Calculated properties

| crystal | case | theory | remark | excess energy over a mechanical mixture of 0.125 perovskite SrTiO3 and 0.875 perovskite SrZrO3 [meV per formula unit] |
|---|---|---|---|---|
| perovskite SrTiO3 with 7 Zr for Ti in 8 formula units | one quasi-random cell, stress-free | HSE06 on r2SCAN+rVV10 geometries | not checked against measurements | 43.3 |